Compound & Space group & Method & Remark & ΔH_f [eV/atom] & lab value \\
\hline
Fe2As2SbP & C2/m & MS0 & - & -0.25 & - \\
YPdGa & No. 62 & HSE06 & doubtful: it includes the strain energy of another functional's geometry & -1.04 & - \\
Sc8C2Bi3Pb & No. 38 & PET-OMat-S (machine-learned potential) & - & -0.69 & - \\
Ca4Tl4S4BrCl3 & No. 160 & r2SCAN+rVV10 & - & -1.82 & - \\
Li4Tl2Al2Se3S5 & No. 1 & r2SCAN & doubtful: it includes the strain energy of another functional's geometry & -1.09 & - \\
KAs2 & No. 12 & PBEsol & - & -0.32 & KAs2 (phase not stated): formation enthalpy -0.4394 eV/atom (298 K) \\
Ge9C & No. 8 & HSE06 & doubtful: it includes the strain energy of another functional's geometry & 0.23 & - \\
FeIr3Rh12 & P4/mmm & PBEsol & - & -0.01 & - \\